DFT results

1. Si(100)-(2×1), with one H on each dimer atom, after replacing 6.8 H per nm² by Br, reaction H(surface) + 1/2 Br2(g) → Br(surface) + 1/2 H2(g), 1.18 nm² cell: rev-vdW-DF2//r²SCAN+rVV10 (remark: r2SCAN+rVV10 missed its lab check on metals) mean reaction energy (from zero up to this coverage) -1.29 eV
2. a-SiO2 with a surface fluorine concentration of 4.1 at./nm², etch step (*O)2SiF2 + HF(g) + HF(g) → (*O)SiF3 + *OH + HF(g) (HF breaking the Si-O back bond, with a second HF as the proton's relay), Si site, starting coordination 2 F (1.56, 1.58 Å) + 2 O (1.60, 1.61 Å), rupture of the 1.61 Å bond, lateral cell area 1.45 nm²: RPBE//r²SCAN+rVV10 (remark: not checked against measurements; one patch of a glass that a learned potential made; one site of one small amorphous model; the surface is metastable, as it has a lower form) reaction energy (from the separated reactants to the separated products) -0.10 eV, reaction energy (from the separated reactants to the adsorbed products, before desorption) -0.30 eV, desorption energy of the gaseous product 0.20 eV